Calculated properties

## Cd3Sb2S4Te2 [No. 166]
BEEF-vdW results
electron effective mass: 0.33 m_e

## Cu2Al2SeS3 [No. 5]
HISS results
electron effective mass: 0.32 m_e

## W2Mo2Se5Te3 [No. 156]
r2SCAN+rVV10+SOC results
electron effective mass: 0.78 m_e

## NaBeSb [No. 187]
mTASK results
electron effective mass: 0.57 m_e

## Hf2SnS4Se2 [Cm]
HSE06+D3(BJ) results
electron effective mass: 0.51 m_e

## Zn3CdAl2P2N8 [No. 1]
vdW-DF-cx results
electron effective mass: 0.33 m_e

## K2HgTe2 [No. 139]
PBEsol results
electron effective mass: 0.33 m_e

## Mg4Zn4S5Se3 [No. 160]
PBEsol results
electron effective mass: 0.18 m_e

## AsSI (arsenic sulfoiodide) [No. 11]
r2SCAN+D4 results
electron effective mass: 0.28 m_e

## NaLuAs2O6 [No. 146]
WC results
electron effective mass: 0.69 m_e

## HfZr2S2Se4 [No. 156]
HSE06+D3(BJ) results
electron effective mass: 0.48 m_e

## BaY2O4 (barium yttrium oxide) [No. 227]
OFR2 results
electron effective mass: 0.45 m_e

## SnPb4S2Se3 [Imm2]
r2SCAN results
remark: doubtful
electron effective mass: 0.14 m_e

## Al5P4Sb [No. 82]
v2-sregTM results
remark: doubtful
electron effective mass: 0.33 m_e

## Ga2TeS [No. 12]
rVV10 results
remark: doubtful: the gap is so narrow that the bands may be inverted
electron effective mass: 0.09 m_e

## K2HSI [P21/m]
LDA results
electron effective mass: 0.33 m_e

## MgLuNS [No. 123]
TASK results
electron effective mass: 0.32 m_e

## Ag2HgZrTe4 [No. 121]
r2SCAN results
electron effective mass: 0.34 m_e

## CaInP [P3m1]
HLE17 results
electron effective mass: 0.42 m_e

## CsZn4P2As [No. 123]
HSE06 results
electron effective mass: 0.22 m_e

## CsO4I [No. 141]
r2SCAN results
electron effective mass: 0.69 m_e

## Ag2TeF6 [No. 148]
TM results
electron effective mass: 1.57 m_e

## In2Ga3AlP2As4 [P1]
PBEsol results
electron effective mass: 0.06 m_e

## Sr2LaRuO6 [R-3]
GAM results
remark: not the ground state
electron effective mass: 0.98 m_e